DFT (PBEsol) run on orthorhombic SnSi₃O₈ in Immm finished: volumetric mass density = 5.122 g/cm³, average distance from each atom to its closest neighbor = 1.804 Å, lattice constant a = 5.661 Å, b-axis lattice constant = 6.058 Å, c = 6.257 Å, avg. NN distance at the Si site (6 neighbors) = 1.819 Å
LAK run on trigonal YLaO₃ in P3m1, -1.2% [11̄00] uniaxial strain finished: calculated lowest direct band-gap energy E_dir = 4.977 eV
rev-vdW-DF2 run on monoclinic MoWO₆ in P2₁/m finished: calculated energy band gap = 1.1 eV
DFT (PBE) run on orthorhombic Mo₂WNbTa₂ in Cmm2, +1% biaxial strain parallel to (100) finished: DOS within ~0.2 eV of E_F = 0.698 states/eV per atom
DFT (PBE) run on cubic PbSc₃C in Pm3̄m finished: atomic volume = 19 Å³ per atom
MACE-MPA-0 (machine-learned potential) run on monoclinic AlSc₅N₆ in C2/m finished: bulk modulus K = 209 GPa
DFT (PBEsol) run on monoclinic Sn₂AlAgNa₄ in C2/m (remark: doubtful) finished: DOS within ~0.2 eV of E_F = 0.155 states/eV per atom
HSE06@PBE run on monoclinic Pb₆Sn₂Se₅Te₃ in Pm finished: calculated energy band gap = 0.6 eV
DFT (PBE) run on monoclinic B₆N₅Sb in Cm finished: avg. NN distance at the Sb site (4 neighbors) = 2.488 Å
DFT (PBE) run on Sr2CuCl4I2 in I4/mmm, at 1.5 GPa finished: atomic volume = 31 Å³ per atom
DFT (PBEsol) run on Hf2P in P-62m, -3% biaxial strain in the (0001) plane finished: atomic volume = 17 Å³ per atom
DFT (PBEsol) run on cubic PtTiSi in F4̄3m finished: bulk modulus K = 178 GPa
r2SCAN+rVV10 run on trigonal WMoS₃Se in P3m1 (remark: doubtful: it includes the strain energy of another functional's geometry) finished: formation energy per atom = -0.9 eV per atom
DFT-LDA run on hexagonal NbTaLi₂N₂Cl₂ in P6̄m2 finished: DOS within ~0.4 eV of E_F = 0.430 states/eV per atom
rigid-ion Morse (force field) run on orthorhombic Ti₃SrBa₂O₉ in Cmmm, +1.2% [100] uniaxial strain finished: atomic volume = 13 Å³ per atom
revPBE+D3(BJ) run on tetragonal Ca₄NSbBr₂ in I4̄m2, at p = 1 GPa (remark: doubtful) finished: harmonic mean of the directional hole effective masses = 0.895 m0
SCAN run on orthorhombic NiCoB in Fmmm finished: magnetic moment per atom = 0.5 μ_B/atom
DFT (PBEsol) run on L21 SnFeRu₂ finished: magnetic moment per atom = 1.0 μ_B/atom; vs expt.: saturation moment per atom = 0.825 μB (Heusler, 77 K, in a field of 7 kOe)
DFT (PBE) run on rhombohedral Ni₂H in R3̄m, +1% [0001] uniaxial strain finished: mean transverse strain ε_trans = -0.294 %
WC run on orthorhombic HgSnSeTe in Pmm2 finished: calculated energy band gap = 0.0 eV
DFT (PBE) run on Ca3SnO in Pm-3m, on the lattice of Sr3SnO finished: bulk modulus K = 21 GPa
BLYP run on cubic perovskite MnSrO₃ (remark: not the ground state) finished: maximum spin magnetic moment on a single atom = 2.462 μB; vs expt.: ordered moment = 2.6 μB (cubic, for Mn, 77 K)
r2SCAN meta-GGA run on orthorhombic VLi₄NaO₄ in Pmmn finished: magnetic moment per atom = 0.2 μ_B/atom
DFT (PBE) run on CoNiAl2 in Pmm2, +0.5% uniaxial strain along [001] finished: DOS within ~0.2 eV of E_F = 0.629 states/eV per atom, average electron speed at the Fermi level = 3.090 10⁵ m/s, strain energy per atom = 0.187 meV atom⁻¹, σ (uniaxial, tension positive) = 0.847 GPa